First-principles data

unimolecular rate theory on r2SCAN-D4//PBE0-D3(BJ) gives gaseous Ru(hfac)2(CO)2 (10 Pa in 100 Pa of N2, hfac: hexafluoroacetylacetonate) (remark: the same calculation in ωB97M-V missed its lab check on main-group rates) a common logarithm of the upper bound to the total one-step unimolecular thermal decomposition rate in s⁻¹ at 100 °C of -10.2, a common logarithm of the upper bound to the total one-step unimolecular thermal decomposition rate in s⁻¹ at 200 °C of -4.3, a common logarithm of the upper bound to the total one-step unimolecular thermal decomposition rate in s⁻¹ at 300 °C of -0.4, a common logarithm of the upper bound to the total one-step unimolecular thermal decomposition rate in s⁻¹ at 400 °C of 2.3 and a lower bound on the temperature at which the total one-step unimolecular decomposition rate reaches 0.01 s⁻¹ of 255 °C.
unimolecular rate theory on r2SCAN-D4//PBE0-D3(BJ) predicts that gaseous CH3CCCCH (10 Pa in 100 Pa N₂) (remark: the same calculation in ωB97M-V missed its lab check on main-group rates; faster routes may be missing) has a common logarithm of the upper bound to the total one-step unimolecular thermal decomposition rate in s⁻¹ at 100 °C of -29.5, a common logarithm of the upper bound to the total one-step unimolecular thermal decomposition rate in s⁻¹ at 200 °C of -19.7, a common logarithm of the upper bound to the total one-step unimolecular thermal decomposition rate in s⁻¹ at 300 °C of -13.2, a common logarithm of the upper bound to the total one-step unimolecular thermal decomposition rate in s⁻¹ at 400 °C of -8.7 and a lower bound on the temperature at which the total one-step unimolecular decomposition rate reaches 0.01 s⁻¹ of 640 °C.
unimolecular rate theory on PBE0-D3(BJ) predicts that gaseous CHCOH (10 Pa in 100 Pa of N2) (remark: the same calculation in ωB97M-V missed its lab check on main-group rates; faster routes may be missing) has a common logarithm of the upper bound to the total one-step unimolecular thermal decomposition rate in s⁻¹ at 100 °C of -25.0, a common logarithm of the upper bound to the total one-step unimolecular thermal decomposition rate in s⁻¹ at 200 °C of -17.1, a common logarithm of the upper bound to the total one-step unimolecular thermal decomposition rate in s⁻¹ at 300 °C of -12.0, a common logarithm of the upper bound to the total one-step unimolecular thermal decomposition rate in s⁻¹ at 400 °C of -8.5 and a lower bound on the temperature at which the total one-step unimolecular decomposition rate reaches 0.01 s⁻¹ of 735 °C.
unimolecular rate theory on PBE0-D3(BJ) gives gaseous WOI3 (10 Pa in 100 Pa of N2) (remark: the same calculation in ωB97M-V missed its lab check on main-group rates) a common logarithm of the upper bound to the total one-step unimolecular thermal decomposition rate in s⁻¹ at 100 °C of -17.8, a common logarithm of the upper bound to the total one-step unimolecular thermal decomposition rate in s⁻¹ at 200 °C of -11.1, a common logarithm of the upper bound to the total one-step unimolecular thermal decomposition rate in s⁻¹ at 300 °C of -6.9, a common logarithm of the upper bound to the total one-step unimolecular thermal decomposition rate in s⁻¹ at 400 °C of -4.1 and a lower bound on the temperature at which the total one-step unimolecular decomposition rate reaches 0.01 s⁻¹ of 505 °C.
unimolecular rate theory on ωB97M-V//PBE0-D3(BJ) predicts that gaseous W((CH3)3CN)2(N(CH3)2)2 (10 Pa in 100 Pa of N2) (remark: this method missed its lab check on main-group rates) has a common logarithm of the upper bound to the total one-step unimolecular thermal decomposition rate in s⁻¹ at 100 °C of -17.2, a common logarithm of the upper bound to the total one-step unimolecular thermal decomposition rate in s⁻¹ at 200 °C of -10.3, a common logarithm of the upper bound to the total one-step unimolecular thermal decomposition rate in s⁻¹ at 300 °C of -5.3, a common logarithm of the upper bound to the total one-step unimolecular thermal decomposition rate in s⁻¹ at 400 °C of -1.9 and a lower bound on the temperature at which the total one-step unimolecular decomposition rate reaches 0.01 s⁻¹ of 395 °C.
unimolecular rate theory on CCSD(T)//PBE0-D3(BJ) predicts that gaseous CH3OH (10 Pa in 100 Pa N₂) (remark: the same calculation in ωB97M-V missed its lab check on main-group rates) has a common logarithm of the upper bound to the total one-step unimolecular thermal decomposition rate in s⁻¹ at 100 °C of -37.7, a common logarithm of the upper bound to the total one-step unimolecular thermal decomposition rate in s⁻¹ at 200 °C of -26.8, a common logarithm of the upper bound to the total one-step unimolecular thermal decomposition rate in s⁻¹ at 300 °C of -19.7 and a common logarithm of the upper bound to the total one-step unimolecular thermal decomposition rate in s⁻¹ at 400 °C of -14.8.
unimolecular rate theory on ωB97M-V//PBE0-D3(BJ) gives gaseous PtO (10 Pa in 100 Pa N₂) (remark: this method missed its lab check on main-group rates; spin-orbit coupling is treated only roughly; a ground state's spin is unsure) a common logarithm of the upper bound to the total one-step unimolecular thermal decomposition rate in s⁻¹ at 100 °C of -38.0, a common logarithm of the upper bound to the total one-step unimolecular thermal decomposition rate in s⁻¹ at 200 °C of -28.6, a common logarithm of the upper bound to the total one-step unimolecular thermal decomposition rate in s⁻¹ at 300 °C of -22.4 and a common logarithm of the upper bound to the total one-step unimolecular thermal decomposition rate in s⁻¹ at 400 °C of -18.1.
unimolecular rate theory on PBE0-D3(BJ) predicts that gaseous CuF (10 Pa in 100 Pa N₂) (remark: the same calculation in ωB97M-V missed its lab check on main-group rates) has a common logarithm of the upper bound to the total one-step unimolecular thermal decomposition rate in s⁻¹ at 100 °C of -46.8, a common logarithm of the upper bound to the total one-step unimolecular thermal decomposition rate in s⁻¹ at 200 °C of -35.5, a common logarithm of the upper bound to the total one-step unimolecular thermal decomposition rate in s⁻¹ at 300 °C of -28.1 and a common logarithm of the upper bound to the total one-step unimolecular thermal decomposition rate in s⁻¹ at 400 °C of -22.9.
unimolecular rate theory on ωB97M-V//PBE0-D3(BJ) predicts that gaseous Al(CH3)F2 (10 Pa in 100 Pa of N2) (remark: this method missed its lab check on main-group rates) has a common logarithm of the upper bound to the total one-step unimolecular thermal decomposition rate in s⁻¹ at 100 °C of -33.6, a common logarithm of the upper bound to the total one-step unimolecular thermal decomposition rate in s⁻¹ at 200 °C of -22.8, a common logarithm of the upper bound to the total one-step unimolecular thermal decomposition rate in s⁻¹ at 300 °C of -15.9, a common logarithm of the upper bound to the total one-step unimolecular thermal decomposition rate in s⁻¹ at 400 °C of -11.2 and a lower bound on the temperature at which the total one-step unimolecular decomposition rate reaches 0.01 s⁻¹ of 785 °C.
unimolecular rate theory on ωB97M-V//PBE0-D3(BJ) gives gaseous CH3C(CH2)OH (10 Pa in 100 Pa N₂) (remark: this method missed its lab check on main-group rates; faster routes may be missing) a common logarithm of the upper bound to the total one-step unimolecular thermal decomposition rate in s⁻¹ at 100 °C of -31.8, a common logarithm of the upper bound to the total one-step unimolecular thermal decomposition rate in s⁻¹ at 200 °C of -21.7, a common logarithm of the upper bound to the total one-step unimolecular thermal decomposition rate in s⁻¹ at 300 °C of -15.0, a common logarithm of the upper bound to the total one-step unimolecular thermal decomposition rate in s⁻¹ at 400 °C of -10.2 and a lower bound on the temperature at which the total one-step unimolecular decomposition rate reaches 0.01 s⁻¹ of 690 °C.
unimolecular rate theory on CCSD(T)//PBE0-D3(BJ) predicts that gaseous TiI4 (10 Pa in 100 Pa of N2) (remark: the same calculation in ωB97M-V missed its lab check on main-group rates) has a common logarithm of the upper bound to the total one-step unimolecular thermal decomposition rate in s⁻¹ at 100 °C of -18.2, a common logarithm of the upper bound to the total one-step unimolecular thermal decomposition rate in s⁻¹ at 200 °C of -11.4, a common logarithm of the upper bound to the total one-step unimolecular thermal decomposition rate in s⁻¹ at 300 °C of -7.2, a common logarithm of the upper bound to the total one-step unimolecular thermal decomposition rate in s⁻¹ at 400 °C of -4.3 and a lower bound on the temperature at which the total one-step unimolecular decomposition rate reaches 0.01 s⁻¹ of 515 °C.
unimolecular rate theory on ωB97M-V//PBE0-D3(BJ) predicts that gaseous CH2CHCHCH2 (10 Pa in 100 Pa of N2) (remark: this method missed its lab check on main-group rates; faster routes may be missing) has a common logarithm of the upper bound to the total one-step unimolecular thermal decomposition rate in s⁻¹ at 100 °C of -40.5, a common logarithm of the upper bound to the total one-step unimolecular thermal decomposition rate in s⁻¹ at 200 °C of -28.2, a common logarithm of the upper bound to the total one-step unimolecular thermal decomposition rate in s⁻¹ at 300 °C of -20.2 and a common logarithm of the upper bound to the total one-step unimolecular thermal decomposition rate in s⁻¹ at 400 °C of -14.6.
unimolecular rate theory on ωB97M(2)//PBE0-D3(BJ) predicts that gaseous ZrCpCl3 (10 Pa in 100 Pa N₂) (remark: the same calculation in ωB97M-V missed its lab check on main-group rates) has a common logarithm of the upper bound to the total one-step unimolecular thermal decomposition rate in s⁻¹ at 100 °C of -40.1, a common logarithm of the upper bound to the total one-step unimolecular thermal decomposition rate in s⁻¹ at 200 °C of -27.6, a common logarithm of the upper bound to the total one-step unimolecular thermal decomposition rate in s⁻¹ at 300 °C of -19.5, a common logarithm of the upper bound to the total one-step unimolecular thermal decomposition rate in s⁻¹ at 400 °C of -13.8 and a lower bound on the temperature at which the total one-step unimolecular decomposition rate reaches 0.01 s⁻¹ of 785 °C.
unimolecular rate theory on r2SCAN-D4//PBE0-D3(BJ) gives gaseous MoI3 (10 Pa in 100 Pa of N2) (remark: the same calculation in ωB97M-V missed its lab check on main-group rates) a common logarithm of the upper bound to the total one-step unimolecular thermal decomposition rate in s⁻¹ at 100 °C of -21.9, a common logarithm of the upper bound to the total one-step unimolecular thermal decomposition rate in s⁻¹ at 200 °C of -14.8, a common logarithm of the upper bound to the total one-step unimolecular thermal decomposition rate in s⁻¹ at 300 °C of -10.2, a common logarithm of the upper bound to the total one-step unimolecular thermal decomposition rate in s⁻¹ at 400 °C of -7.1 and a lower bound on the temperature at which the total one-step unimolecular decomposition rate reaches 0.01 s⁻¹ of 680 °C.
unimolecular rate theory on r2SCAN-D4//PBE0-D3(BJ) gives gaseous Mo(C6H6)(CO)3 (10 Pa in 100 Pa N₂) (remark: the same calculation in ωB97M-V missed its lab check on main-group rates) a common logarithm of the upper bound to the total one-step unimolecular thermal decomposition rate in s⁻¹ at 100 °C of -15.2, a common logarithm of the upper bound to the total one-step unimolecular thermal decomposition rate in s⁻¹ at 200 °C of -7.9, a common logarithm of the upper bound to the total one-step unimolecular thermal decomposition rate in s⁻¹ at 300 °C of -3.3, a common logarithm of the upper bound to the total one-step unimolecular thermal decomposition rate in s⁻¹ at 400 °C of 0.0 and a lower bound on the temperature at which the total one-step unimolecular decomposition rate reaches 0.01 s⁻¹ of 335 °C.
unimolecular rate theory on ωB97M(2)//PBE0-D3(BJ) predicts that gaseous Ru(EtCp)(dmpd) (10 Pa in 100 Pa of N2, dmpd: 2,4-dimethylpentadienyl) (remark: the same calculation in ωB97M-V missed its lab check on main-group rates) has a common logarithm of the upper bound to the total one-step unimolecular thermal decomposition rate in s⁻¹ at 100 °C of -29.1, a common logarithm of the upper bound to the total one-step unimolecular thermal decomposition rate in s⁻¹ at 200 °C of -18.8, a common logarithm of the upper bound to the total one-step unimolecular thermal decomposition rate in s⁻¹ at 300 °C of -12.1, a common logarithm of the upper bound to the total one-step unimolecular thermal decomposition rate in s⁻¹ at 400 °C of -7.4 and a lower bound on the temperature at which the total one-step unimolecular decomposition rate reaches 0.01 s⁻¹ of 565 °C.
unimolecular rate theory on r2SCAN-D4//PBE0-D3(BJ) gives gaseous TaCl5 (10 Pa in 100 Pa N₂) (remark: the same calculation in ωB97M-V missed its lab check on main-group rates) a common logarithm of the upper bound to the total one-step unimolecular thermal decomposition rate in s⁻¹ at 100 °C of -33.3, a common logarithm of the upper bound to the total one-step unimolecular thermal decomposition rate in s⁻¹ at 200 °C of -22.6, a common logarithm of the upper bound to the total one-step unimolecular thermal decomposition rate in s⁻¹ at 300 °C of -15.7, a common logarithm of the upper bound to the total one-step unimolecular thermal decomposition rate in s⁻¹ at 400 °C of -10.8 and a lower bound on the temperature at which the total one-step unimolecular decomposition rate reaches 0.01 s⁻¹ of 755 °C.
unimolecular rate theory on PBE0-D3(BJ) predicts that gaseous BH2N(C(CH3)(NCH(CH3)2))(CH(CH3)2) (10 Pa in 100 Pa N₂) (remark: the same calculation in ωB97M-V missed its lab check on main-group rates; faster routes may be missing) has a common logarithm of the upper bound to the total one-step unimolecular thermal decomposition rate in s⁻¹ at 100 °C of -17.5, a common logarithm of the upper bound to the total one-step unimolecular thermal decomposition rate in s⁻¹ at 200 °C of -9.9, a common logarithm of the upper bound to the total one-step unimolecular thermal decomposition rate in s⁻¹ at 300 °C of -4.9, a common logarithm of the upper bound to the total one-step unimolecular thermal decomposition rate in s⁻¹ at 400 °C of -1.4 and a lower bound on the temperature at which the total one-step unimolecular decomposition rate reaches 0.01 s⁻¹ of 380 °C.
unimolecular rate theory on ωB97M-V//PBE0-D3(BJ) predicts that gaseous AlF3 (10 Pa in 100 Pa of N2) (remark: this method missed its lab check on main-group rates) has a common logarithm of the upper bound to the total one-step unimolecular thermal decomposition rate in s⁻¹ at 100 °C of -75.3, a common logarithm of the upper bound to the total one-step unimolecular thermal decomposition rate in s⁻¹ at 200 °C of -56.6, a common logarithm of the upper bound to the total one-step unimolecular thermal decomposition rate in s⁻¹ at 300 °C of -44.4 and a common logarithm of the upper bound to the total one-step unimolecular thermal decomposition rate in s⁻¹ at 400 °C of -35.9.
unimolecular rate theory on PBE0-D3(BJ) gives gaseous Ni(tmeda)Cl2 (10 Pa in 100 Pa of N2, tmeda: tetramethylethylenediamine) (remark: the same calculation in ωB97M-V missed its lab check on main-group rates) a common logarithm of the upper bound to the total one-step unimolecular thermal decomposition rate in s⁻¹ at 100 °C of -12.3, a common logarithm of the upper bound to the total one-step unimolecular thermal decomposition rate in s⁻¹ at 200 °C of -5.7, a common logarithm of the upper bound to the total one-step unimolecular thermal decomposition rate in s⁻¹ at 300 °C of -1.5, a common logarithm of the upper bound to the total one-step unimolecular thermal decomposition rate in s⁻¹ at 400 °C of 1.4 and a lower bound on the temperature at which the total one-step unimolecular decomposition rate reaches 0.01 s⁻¹ of 285 °C.
unimolecular rate theory on r2SCAN-D4//PBE0-D3(BJ) predicts that gaseous PtI2 (10 Pa in 100 Pa N₂) (remark: the same calculation in ωB97M-V missed its lab check on main-group rates; spin-orbit coupling is treated only roughly; the program warned about an electronic state) has a common logarithm of the upper bound to the total one-step unimolecular thermal decomposition rate in s⁻¹ at 100 °C of -26.3, a common logarithm of the upper bound to the total one-step unimolecular thermal decomposition rate in s⁻¹ at 200 °C of -18.6, a common logarithm of the upper bound to the total one-step unimolecular thermal decomposition rate in s⁻¹ at 300 °C of -13.6 and a common logarithm of the upper bound to the total one-step unimolecular thermal decomposition rate in s⁻¹ at 400 °C of -10.1.
unimolecular rate theory on CCSD(T)//PBE0-D3(BJ) gives gaseous IrF4 (10 Pa in 100 Pa of N2) (remark: the same calculation in ωB97M-V missed its lab check on main-group rates; the program warned about an electronic state) a common logarithm of the upper bound to the total one-step unimolecular thermal decomposition rate in s⁻¹ at 100 °C of -35.5, a common logarithm of the upper bound to the total one-step unimolecular thermal decomposition rate in s⁻¹ at 200 °C of -24.9, a common logarithm of the upper bound to the total one-step unimolecular thermal decomposition rate in s⁻¹ at 300 °C of -18.1 and a common logarithm of the upper bound to the total one-step unimolecular thermal decomposition rate in s⁻¹ at 400 °C of -13.4.
unimolecular rate theory on ωB97M(2)//PBE0-D3(BJ) predicts that gaseous Ru(C6H6)(chd) (10 Pa in 100 Pa of N2, chd: 1,3-cyclohexadiene) (remark: the same calculation in ωB97M-V missed its lab check on main-group rates; faster routes may be missing; far from the other functionals) has a common logarithm of the upper bound to the total one-step unimolecular thermal decomposition rate in s⁻¹ at 100 °C of -30.6, a common logarithm of the upper bound to the total one-step unimolecular thermal decomposition rate in s⁻¹ at 200 °C of -20.2, a common logarithm of the upper bound to the total one-step unimolecular thermal decomposition rate in s⁻¹ at 300 °C of -13.4, a common logarithm of the upper bound to the total one-step unimolecular thermal decomposition rate in s⁻¹ at 400 °C of -8.6 and a lower bound on the temperature at which the total one-step unimolecular decomposition rate reaches 0.01 s⁻¹ of 615 °C.
unimolecular rate theory on ωB97M-V//PBE0-D3(BJ) predicts that gaseous TiI3 (10 Pa in 100 Pa of N2) (remark: this method missed its lab check on main-group rates; unsure, as CCSD(T) disagrees) has a common logarithm of the upper bound to the total one-step unimolecular thermal decomposition rate in s⁻¹ at 100 °C of -20.8, a common logarithm of the upper bound to the total one-step unimolecular thermal decomposition rate in s⁻¹ at 200 °C of -14.0, a common logarithm of the upper bound to the total one-step unimolecular thermal decomposition rate in s⁻¹ at 300 °C of -9.6, a common logarithm of the upper bound to the total one-step unimolecular thermal decomposition rate in s⁻¹ at 400 °C of -6.5 and a lower bound on the temperature at which the total one-step unimolecular decomposition rate reaches 0.01 s⁻¹ of 650 °C.